| crystal | system | theory | remark | mean nearest-neighbor distance of Ge [Å] | shortest nearest-neighbor distance of Ge [Å] | longest nearest-neighbor distance of Ge [Å] | displacement of Ge from the lattice site [Å] | mean nearest-neighbor distance of the replaced atom in the undoped host [Å] |
|---|---|---|---|---|---|---|---|---|
| MgZnO2 (Pmc21) with Ge on 12.5% of the Mg sites (2.6×10²¹ cm⁻³) | ordered alloy, periodic array of neutral dopants, at the undoped r2SCAN lattice, site symmetry m | DFT-r2SCAN | not checked against measurements; the host is distorted throughout the cell | 2.162 | 1.928 | 2.847 | 0.07 | 1.964 |